First-principles data

Crystal  Symmetry  Functional  Formation energy [eV atom⁻¹]
Mn2TaAl  Fm-3m  r2SCAN meta-GGA  -0.22
Cu4BeP2  Ibam  r2SCAN meta-GGA  -0.02
Li2W4O8I3Br7  P-1  r2SCAN+rVV10  -1.49
PbSnC4N2H16I4Br2  P1  optB86b-vdW  -0.35
Ti2GeO6  I41/amd  r2SCAN+rVV10  -2.84
Sn17Te7S24Cl20  P1  r2SCAN+rVV10  -0.68
Cu3In9Se14  P1  r2SCAN meta-GGA  -0.60
GeOsS  P212121  r2SCAN+rVV10  -0.31
LaNdRhIrO6  R3  r2SCAN meta-GGA  -2.27
MnCd2In4Pb2  Cmmm  r2SCAN meta-GGA  0.06
Hf5N4  I4/m  r2SCAN meta-GGA  -1.70
PtGeO4  P2/m  r2SCAN meta-GGA  -1.18